Zn₄TeO₇ (space group F4̄3m, #216) by DFT-LDA (remark: doubtful) -> V/N 12.5 Å^3/atom